2H-WS2 (P63/mmc) with I on 6.25% of the S sites (2.3×10²¹ cm⁻³), bulk layered crystal, periodic array of neutral dopants, at the undoped r2SCAN+rVV10 lattice, no spin-orbit coupling by r2SCAN on r2SCAN+rVV10 geometries (remark: the same calculation in HSE06 missed its lab check; the sampled k-points may miss some valleys) => electron conductivity effective mass 0.603 m₀, bare plasma frequency ω_p 2.29 eV